DFT results

[DFT (PBEsol)] amorphous SiO2 slab bearing 4.1 OH per square nanometer of surface, band of the Si-O stretch of OH bonded to Si (the lower in wavenumber of 2 such; 2 modes per cell) at the reacting site after the step O-H* + Si(nPr)(OMe)3 → O-Si(OMe)3* + C3H8, cell area 1.5 nm² (remark: not checked against measurements; one small patch, and a learned potential made the glass; the product may have lower forms): surface-normal component of the infrared intensity per cell = 42 km/mol